Simulation summary

formula	symmetry	case	functional	result
Li2PtP	P63/mmc, No. 194	-	PBEsol	magnetic moment 0.00 μB per atom
rock-salt CsF	Fm-3m, No. 225	gap: HSE06, wavelength: 589, thickness: 500	r2SCAN	calculated Kane energy of the transition across the least direct gap 0.00 eV